First-principles data

compound & system & method & remark & result \\
\hline
wurtzite ZnO & $\mathrm{Mg_{Zn}}$–$\mathrm{V_{Zn}}$ pair, charge -1, spin 1/2, about Cs symmetry, nucleus: O with 4 Zn at 1.96 to 1.99 Å, 3.01 Å from the atom with the most spin, mean of 2 alike & hybrid DFT (HSE06) & - & p contribution to the site's PAW-sphere spin magnetisation 0.029 electrons \\
gas-phase dissociation SiF3(OMe)⁺ → SiF2(OMe)⁺ + F & - & ωB97M-V//ωB97X-D3(BJ) & not checked against measurements & 0 K dissociation energy 3.66 eV \\
silicon dangling bond back-bonded to three silicon atoms near the interface of Al$_{2}$O$_{3}$ with Si(001) & 0.5 Å into the Si from interface 2, the lower (001) face of Si against Al2O3, total charge 0, reaction: Si• + HF → Si-F + H & HISS & one path at one site in one model; the released atom ends up bonded, not free; an end point may not be fully relaxed; the path dips below its start; the path dips below its end; the products have a lower arrangement; not checked against measurements & reaction energy (negative = exothermic) -0.10 eV \\
amorphous Ga$_{2}$O$_{3}$ (a-Ga$_{2}$O$_{3}$) & O atom (bonded to 3 Ga; 3.18 Å from the defect) at an O vacancy holding two H (charge 0; as two H on metals; the missing O was bonded to 4 Ga; nearest metals Ga at 1.8 Å, Ga at 2.1 Å, Ga at 2.2 Å, Ga at 2.3 Å and Ga at 3.2 Å) & DFT (r2SCAN) & such values missed their lab check; a learned potential made the glass & oxygen-17 quadrupolar coupling C_Q 5.74 MHz; asymmetry η$_{Q}$ of the quadrupole coupling tensor 0.53 \\